First-principles data

crystal; space group; case; theory; remark; result
beta-gallium oxide; C2/m, no. 12; Ca(Ga)-Li(Ga) associate, charge 0, spin 1/2, on the Ga site with 4 O at a mean 1.84 Å and the Ga site with 6 O at a mean 2.00 Å, about C1 symmetry, nucleus: Ga with 6 O at 1.92 to 2.18 Å, 2.18 Å from the atom with the most spin; HSE06; -; "quadrupole coupling eQVzz/h of ⁶⁹Ga 18.9 MHz; field-gradient asymmetry η 0.52; net spin on the atom (in its Voronoi cell) -0.001 electrons; net s spin on the atom (in its PAW sphere) -0.001 electrons; net p spin on the atom (in its PAW sphere) -0.001 electrons; net d spin on the atom (in its PAW sphere) 0.001 electrons"
all-amorphous Al2O3-on-SiO2 stack; -; "O atom (bonded to 1 Si at 1.69 Å and 2 Al at 1.85 to 1.94 Å; 4.7 Å from the defect's centre; 0.8 Å into the amorphous Al2O3 from the interface) at an O vacancy (charge +1; spin moment 1 μB; 2.6 Å into the amorphous Al2O3 from the interface) in a stack"; PBEsol ΔSCF on HSE06 geometries; "atoms' shifts narrowly missed their lab check; one small model of the interface; the mean of any spin-split line"; core-level O 1s binding-energy shift (relative to the mean line inside the amorphous Al2O3 without the defect) 1.70 eV